First-principles data

* cubic Sr<sub>2</sub>MnPtO<sub>6</sub> in Fm-3m, #225: r²SCAN+U cell volume per atom 11.9 Å³ per atom